First-principles data

ordered Rb$_{0.5}$Na$_{0.5}$Br (space group R$\bar{3}$m) was studied in LDA, where its Θ$_D$ (elastic) equals 176.1 K.
Au$_2$Te$_2$Se (space group C2/m) was studied in optB88-vdW, where its Θ$_D$ (elastic) equals 183.4 K.
Within PBEsol, Ca2AuMg (space group P4/mmm) is found to have a Θ$_D$ (elastic) of 217.0 K.
Within HSE06, Zr2CO (space group R-3m) is found to have a Θ$_D$ (elastic) of 595.1 K.
ordered Li$_3$Sb$_{0.5}$As$_{0.5}$ (space group P4/nmm) (superlattice, 2/2 stacking) was studied in PBEsol, where its Θ$_D$ (elastic) equals 407.1 K.
Sn$_2$Cu$_2$Ca (space group C2/m) was studied in HSE06, where its Θ$_D$ (elastic) equals 266.2 K.
AgCu$_5$Pt$_2$ (space group I4/mmm) was studied in EAM (force field), where its Θ$_D$ (elastic) equals 252.0 K.
NiMgP (space group P$\bar{6}$m2) was studied in PBEsol, where its Θ$_D$ (elastic) equals 449.9 K.